Computed values

We ran HSE on the (010) facet of BeHg5Te6 in Cm, monoclinic (6.7 Å thick) and found that its calculated bandgap energy is 1.71 eV. When the neutral Ti vacancy (VTi) in Ti3Cu in Pm-3n, cubic (cell size N_atoms = 32) is calculated with r2SCAN+D3(BJ), the density of states N(E) averaged over approximately E_F ± 0.4 eV is 1.134 states/eV per atom.